[r²SCAN] KCu2VS4 [Ama2]: atomic volume = 22.1 Å^3/atom
[r²SCAN] Cs3AgP4O12 [P1]: atomic volume = 18.1 Å^3/atom
[r²SCAN] Y5Pt2 [C2/c, No. 15]: current spin polarization P (majority minus minority) = 0.0 %, lowest intraband plasma frequency over all polarization directions = 1.82 eV, largest principal plasma frequency = 2.02 eV, electron mean free path–resistivity product λρ_0 = 27.6 10⁻¹⁶ Ω m², product of bulk resistivity and mean free path along the most favourable axis = 24.6 10⁻¹⁶ Ω m², ρλ along the worst axis = 29.6 10⁻¹⁶ Ω m²
[r²SCAN] Ba3SiS [Pm-3m, No. 221]: ρ = 3.75 g cm⁻³, formation energy with respect to competing phases = 354 meV atom⁻¹, cohesive energy (E_coh) = 3.63 eV atom⁻¹, density of states at the Fermi level = 0.05 per eV per atom